Simulation summary

Calculations on Ca3Ga2Ge4O14 [C2] with Boltzmann equation in r²SCAN yield a ratio of coherence conductivity κc to total lattice thermal conductivity κL at room temperature (BTE with the r2SCAN functional) of 52.88 %, a ratio of κL in the most conductive direction to that in the least conductive at room temperature (Boltzmann transport, r²SCAN) of 1.35, a lattice thermal conductivity along the least conductive direction at room temperature (BTE, r2SCAN) of 1.20 W/m·K, a mean phonon Γ/ω at room temperature (r2SCAN BTE) of 5.11 %, an orientation-averaged phonon thermal conductivity at room temperature from r²SCAN Boltzmann transport calculations of 1.38 W/m·K and a direction-averaged κL (r2SCAN, 300 K, 20 nm grains) of 1.25 W/m·K.

Calculations on trigonal Ag2CrO2 [P-3m1] with Boltzmann equation in r²SCAN yield a ratio of coherence conductivity κc to total lattice thermal conductivity κL at room temperature (BTE with the r2SCAN functional) of 0.96 % and a mean phonon Γ/ω (r2SCAN, 300 K) of 2.2 %.

With Boltzmann equation in r²SCAN, we obtain for rhombohedral HgCdSeS [R3m] a ratio of coherence conductivity κc to total lattice thermal conductivity κL at room temperature (BTE with the r2SCAN functional) of 5.42 %, a ratio of κL in the most conductive direction to that in the least conductive at room temperature (Boltzmann transport, r²SCAN) of 1.39, a lattice thermal conductivity along the least conductive direction at room temperature (BTE, r2SCAN) of 0.97 W/m·K, a mean phonon Γ/ω at room temperature (r2SCAN BTE) of 4.89 % and an orientationally averaged κ_lat at room temperature from r2SCAN of 1.22 W/m·K.

Calculations on ilmenite-type LiAsO3 [R-3] with Boltzmann equation in r²SCAN yield a ratio of coherence conductivity κc to total lattice thermal conductivity κL at room temperature (BTE with the r2SCAN functional) of 1.95 %, a ratio of κL in the most conductive direction to that in the least conductive at room temperature (Boltzmann transport, r²SCAN) of 3.91, a lattice thermal conductivity along the least conductive direction at room temperature (BTE, r2SCAN) of 7.30 W/m·K, a mean phonon Γ/ω at room temperature (r2SCAN BTE) of 1.50 % and an orientationally averaged κ_lat at room temperature from r2SCAN of 21.47 W/m·K.

Calculations on Y2GeO5 [C2/c] with Boltzmann equation in r²SCAN yield a ratio of coherence conductivity κc to total lattice thermal conductivity κL at room temperature (BTE with the r2SCAN functional) of 16.62 %, a ratio of κL in the most conductive direction to that in the least conductive at room temperature (Boltzmann transport, r²SCAN) of 1.12, a lattice thermal conductivity along the least conductive direction at room temperature (BTE, r2SCAN) of 3.02 W/m·K, a mean phonon Γ/ω at room temperature (r2SCAN BTE) of 2.17 % and an orientationally averaged κ_lat at room temperature from r2SCAN of 3.23 W/m·K.

With Boltzmann equation in r²SCAN, we obtain for hexagonal Sn5W8O22 [P63/m] a ratio of coherence conductivity κc to total lattice thermal conductivity κL at room temperature (BTE with the r2SCAN functional) of 8.80 % and a mean phonon Γ/ω (r2SCAN, 300 K) of 1.6 %.

Calculations on trigonal Li2CdO2 [P-3m1] with Boltzmann equation in r²SCAN yield a ratio of coherence conductivity κc to total lattice thermal conductivity κL at room temperature (BTE with the r2SCAN functional) of 5.64 %, a ratio of κL in the most conductive direction to that in the least conductive at room temperature (Boltzmann transport, r²SCAN) of 1.31, a lattice thermal conductivity along the least conductive direction at room temperature (BTE, r2SCAN) of 5.46 W/m·K, a mean phonon Γ/ω at room temperature (r2SCAN BTE) of 3.63 % and an orientationally averaged κ_lat at room temperature from r2SCAN of 6.59 W/m·K.

With Boltzmann equation in r²SCAN+rVV10, we obtain for orthorhombic ordered Cs1.5Na0.5S [Ibam] a ratio of coherence conductivity κc to total lattice thermal conductivity κL at room temperature (BTE with the r2SCAN functional) of 19.58 %, a ratio of κL in the most conductive direction to that in the least conductive at room temperature (Boltzmann transport, r²SCAN) of 1.82, a lattice thermal conductivity along the least conductive direction at room temperature (BTE, r2SCAN) of 0.51 W/m·K, a mean phonon Γ/ω at room temperature (r2SCAN BTE) of 5.18 % and an orientation-averaged phonon thermal conductivity at room temperature from r²SCAN Boltzmann transport calculations of 0.67 W/m·K.

With Boltzmann equation in r²SCAN, we obtain for tetragonal Ag2InAlSe4 [I-4] a ratio of coherence conductivity κc to total lattice thermal conductivity κL at room temperature (BTE with the r2SCAN functional) of 16.19 %, a ratio of κL in the most conductive direction to that in the least conductive at room temperature (Boltzmann transport, r²SCAN) of 1.16, a lattice thermal conductivity along the least conductive direction at room temperature (BTE, r2SCAN) of 0.60 W/m·K, a mean phonon Γ/ω at room temperature (r2SCAN BTE) of 5.26 % and an orientation-averaged phonon thermal conductivity at room temperature from r²SCAN Boltzmann transport calculations of 0.66 W/m·K.

Calculations on wurtzite-derived Mg2SbN3 with Boltzmann equation in r²SCAN yield a ratio of coherence conductivity κc to total lattice thermal conductivity κL at room temperature (BTE with the r2SCAN functional) of 0.36 %, a ratio of κL in the most conductive direction to that in the least conductive at room temperature (Boltzmann transport, r²SCAN) of 1.25, a lattice thermal conductivity along the least conductive direction at room temperature (BTE, r2SCAN) of 38.24 W/m·K, a mean phonon Γ/ω at room temperature (r2SCAN BTE) of 0.48 % and an orientation-averaged phonon thermal conductivity at room temperature from r²SCAN Boltzmann transport calculations of 41.69 W/m·K.

With Boltzmann equation in r²SCAN, we obtain for trigonal Au2GaAlO4 [P-3m1] a ratio of coherence conductivity κc to total lattice thermal conductivity κL at room temperature (BTE with the r2SCAN functional) of 1.00 %, a ratio of κL in the most conductive direction to that in the least conductive at room temperature (Boltzmann transport, r²SCAN) of 1.05, a lattice thermal conductivity along the least conductive direction at room temperature (BTE, r2SCAN) of 25.86 W/m·K, a mean phonon Γ/ω at room temperature (r2SCAN BTE) of 1.10 % and an orientationally averaged κ_lat at room temperature from r2SCAN of 26.3 W/m·K.

With Boltzmann equation in r²SCAN, we obtain for Rb2SiAs2 [Ibam] a ratio of coherence conductivity κc to total lattice thermal conductivity κL at room temperature (BTE with the r2SCAN functional) of 8.02 %, a ratio of κL in the most conductive direction to that in the least conductive at room temperature (Boltzmann transport, r²SCAN) of 3.69, a lattice thermal conductivity along the least conductive direction at room temperature (BTE, r2SCAN) of 0.66 W/m·K, a mean phonon Γ/ω at room temperature (r2SCAN BTE) of 2.74 % and an orientation-averaged phonon thermal conductivity at room temperature from r²SCAN Boltzmann transport calculations of 1.30 W/m·K.

With Boltzmann equation in r²SCAN, we obtain for Zn2NI [Pnma] a ratio of coherence conductivity κc to total lattice thermal conductivity κL at room temperature (BTE with the r2SCAN functional) of 16.00 %, a ratio of κL in the most conductive direction to that in the least conductive at room temperature (Boltzmann transport, r²SCAN) of 1.41, a lattice thermal conductivity along the least conductive direction at room temperature (BTE, r2SCAN) of 1.38 W/m·K, a mean phonon Γ/ω at room temperature (r2SCAN BTE) of 5.50 % and an orientationally averaged κ_lat at room temperature from r2SCAN of 1.7 W/m·K.

With Boltzmann equation in r²SCAN, we obtain for orthorhombic ordered Ga0.2Al0.8Sb [Imm2] a ratio of coherence conductivity κc to total lattice thermal conductivity κL at room temperature (BTE with the r2SCAN functional) of 0.44 %, a ratio of κL in the most conductive direction to that in the least conductive at room temperature (Boltzmann transport, r²SCAN) of 1.31, a lattice thermal conductivity along the least conductive direction at room temperature (BTE, r2SCAN) of 33.20 W/m·K, a mean phonon Γ/ω at room temperature (r2SCAN BTE) of 0.30 % and an orientation-averaged phonon thermal conductivity at room temperature from r²SCAN Boltzmann transport calculations of 38.02 W/m·K.

With Boltzmann equation in r²SCAN, we obtain for cubic spinel CoFe2O4 a ratio of coherence conductivity κc to total lattice thermal conductivity κL at room temperature (BTE with the r2SCAN functional) of 4.00 % and a mean phonon Γ/ω (r2SCAN, 300 K) of 2.4 %.

With Boltzmann equation in r²SCAN, we obtain for trigonal BaMn2Bi2 [P-3m1] a ratio of coherence conductivity κc to total lattice thermal conductivity κL at room temperature (BTE with the r2SCAN functional) of 1.07 % and a mean phonon Γ/ω at room temperature (r2SCAN BTE) of 1.17 %.